Hf$_3$S$_8$W (P$\bar{6}$m2, hexagonal); optB88-vdW; theoretical band gap 0.0 eV
MoNb$_4$Ta$_2$W$_5$ (Cm, monoclinic); TM; theoretical band gap 0.0 eV